Ca5Ge3 in I4/mcm, #140, neutral V_{Ca} (5-fold site), 32-atom cell, Ge-rich / HSE06 (remark: doubtful: it includes the strain energy of another functional's geometry) / formation energy 1.54 eV
zinc-blende BePo in F-43m, neutral Po interstitial, 32-atom cell, Po-rich / PBEsol (remark: doubtful) / formation energy 5.87 eV
Ti6PdAu in Pm-3, #200, neutral V_{Pd}, 32-atom cell, from the pure elements / PBEsol / formation energy 4.24 eV
Zr2FePtSb2 in I-42d, #122, neutral Fe_{Pt}, 24-atom cell, from the pure elements / SCAN (remark: doubtful: it includes the strain energy of another functional's geometry) / formation energy 2.72 eV
Ag2SnSb in P21/m, #11, neutral V_{Sn}, 32-atom cell, from the pure elements / HSE06 (remark: doubtful: it includes the strain energy of another functional's geometry) / formation energy 0.48 eV
Ba2ZrMoO6 in I4/mmm, #139, neutral V_{O}, 30-atom cell, from the pure elements / r2SCAN (remark: doubtful) / formation energy 5.82 eV
BaCaZnSe3 in Cmcm, #63, neutral V_{Ca}, 36-atom cell, from the pure elements / PBEsol (remark: doubtful) / formation energy 6.38 eV
ScNbSi in I4/mmm, #139, neutral V_{Nb}, 30-atom cell, from the pure elements / HSE06 (remark: doubtful: it includes the strain energy of another functional's geometry) / formation energy 2.07 eV
Mg4Y5Ag in P4/mmm, #123, neutral V_{Y} (site 2 of 3), 40-atom cell, from the pure elements / mBEEF (remark: doubtful: it includes the strain energy of another functional's geometry) / formation energy 1.87 eV
ordered LaPt2Sn0.5Si1.5 in P-4m2, #115, neutral V_{Si} (5-fold site), 30-atom cell, from the pure elements / HSE06 (remark: doubtful: it includes the strain energy of another functional's geometry) / formation energy 2.70 eV
NbWO4 in I41md, neutral W-on-Nb antisite, 36-atom cell, from the pure elements / PBEsol / formation energy 1.89 eV
Ni6ZnAl8 in R-3, neutral Ni-on-Al antisite (6-fold site), 60-atom cell, from the pure elements / r2SCAN+rVV10 / formation energy 1.89 eV
PdAu5In2 in Pbam, neutral Pd vacancy, 32-atom cell, from the pure elements / HSE06 (remark: doubtful: it includes the strain energy of another functional's geometry) / formation energy 1.11 eV
Sr2NH in R-3m, neutral Sr vacancy, 28-atom cell, from the pure elements / SevenNet-l3i5 (machine-learned potential) / formation energy 3.40 eV
ordered Cd0.25Zn0.75S0.625Se0.375 in P3m1, #156, neutral S_{Se} (next to 4 Cd), 48-atom cell, from the pure elements / PET-OMat-S+D3(BJ) (machine-learned potential) / formation energy -0.45 eV
2H-NbTe2, neutral V_{Nb}, 24-atom cell, Te-rich / r2SCAN+D3(BJ) / formation energy 1.23 eV